[PET-MAD-S 1.6 (machine-learned potential)] ZrIrAl in P-62m, No. 189: second-order elastic constant C44 = 104.7 GPa, Poisson's ratio (Hill) = 0.330, polycrystalline P-wave velocity = 4.936 km s⁻¹, polycrystalline shear wave velocity = 2.485 km s⁻¹, Debye temperature ΘD from the average sound velocity = 320.8 K
[r2SCAN] V5Al4 in I4/mmm, No. 139: density of states within about 0.2 eV of the Fermi energy = 0.527 states/eV per atom
[v2-sregTM] CrPt5P in P4/mmm, No. 123, ferromagnetic alignment: magnetic moment = 0.5 μB per atom
[r2SCAN] Ti3W3Al2C4 in P3m1, No. 156, -0.8% [0001] uniaxial strain: calculated bandgap = 0.0 eV
[PET-OMat-S (machine-learned potential)] PbSi7C2 in Cm: Hill-averaged shear modulus GH = 61.41 GPa, isotropic Young's modulus in the Voigt–Reuss–Hill (VRH) scheme = 152.2 GPa, Poisson's ratio (Hill) = 0.239, polycrystalline P-wave velocity = 6.661 km s⁻¹, polycrystalline shear wave velocity = 3.902 km s⁻¹, Debye temperature ΘD from the average sound velocity = 495.1 K
[r2SCAN] MgSn5O6 in P4mm, No. 99, +2% biaxial (001) strain at constant perpendicular cell length: direction-averaged hole mass mh (harmonic mean) = 1.423 m₀
[HSE06+D3(BJ)] InB7P6As2 in P3m1, No. 156, -0.8% equibiaxial strain in (0001): calculated bandgap = 0.0 eV
[LDA] LiGeBiSe3 in P3m1, No. 156 (remark: doubtful): average ε∞ = 18.45, direction-averaged n(0) = 4.295